DFT results

Crystal & Case & Theory & Remark & Result \\
\hline
V_O with added N near the a-SiO$_2$/a-InGaZnO$_4$ interface & 6.3 Å into the a-InGaZnO$_4$ from interface 2 & TASK & one site in one model; a metastable level in HSE06; the same calculation in HSE06 missed its lab check & transition level above valence band of amorphous InGaZnO4 (+1/0) 1.13 eV; transition level above valence band of amorphous InGaZnO4 (0/-1) 1.31 eV \\
substitutional N on an O site near the amorphous Al$_2$O$_3$/amorphous InGaZnO$_4$ interface & 0.2 Å into the a-InGaZnO$_4$ from interface 1 & HSE & one site in one model; the glass itself may hold the carrier; includes a wider rearrangement of the stack; an unsure charge correction; its depth differs with its charge; this method missed its lab check & transition level above valence band of amorphous InGaZnO4 (+7/+5) 0.25 eV \\